According to HSE06 on r2SCAN geometries, Cl on S's site at the Zn core of the 30° Shockley partial in ZnS (space group F-43m, #216) (Burgers vector 1/6⟨112⟩, line along ⟨110⟩, glide plane (111), core structure: glide set, unreconstructed, one defect per 15.2 Å of line) (remark: not checked against measurements) has a stable q (core site, EF − EV = Eg/2) of 1 e and an equilibrium charge state q in the bulk for EF = E_VBM + Eg/2 of 1 e.

At the r2SCAN+rVV10 on r2SCAN geometries level, one Ag interstitial in carbon-doped oxide (SiCOH) with a methyl-to-Si ratio of 1/3 (EF − E_VBM = Eg/2) (remark: not checked against measurements; the glass is a bond-switching model) shows a thermodynamically stable charge state of 1 e.

According to DD-PBE0 on r2SCAN geometries, an W atom inserted into amorphous GeSe (EF − E_VBM = Eg/2) (remark: not checked against measurements; a learned potential made the glass; no lower charge was tried) has a thermodynamically stable charge state of 0.00 e.

According to DD-PBE0 on r2SCAN geometries, an extra Co atom in organosilicate glass (SiCOH) with CH2 as a quarter of its bridges (Fermi level at mid-gap) (remark: not checked against measurements; the glass is a bond-switching model) has a thermodynamically stable charge state of 1 e.